First-principles data

| formula | system | functional | remark | result |
|---|---|---|---|---|
| few-layer WSe₂ (N = 3, stacking order AbA BcB CbC) | bottom-up stacking notation, uppercase anions | HSE06 on r²SCAN+rVV10 geometries | not checked against measurements | VBM at Γ relative to the vacuum level above -5.313 eV; VBM weight on layer 1 from the bottom 18 %; VBM weight on layer 2 from the bottom 59 %; VBM weight on layer 3 from the bottom 23 %; conduction band minimum at 0.53 of the way along Γ–K relative to the top vacuum level -3.561 eV; share of the CBM partial charge density in layer 1 from the bottom 27 % |
| 5-layer WS₂ with AbA BcB AbA CaC AcA stacking | bottom-up stacking notation, uppercase anions | rev-vdW-DF2 | not checked against measurements | VBM energy with the top-side vacuum level set to zero -5.286 eV; conduction band minimum relative to the top vacuum level -4.244 eV |